Calculated properties

When a sheet of PbSnO2 (+0.75% uniaxial strain along a shortest lattice vector) is calculated with HSE06, the computed smallest direct gap is 3.427 eV.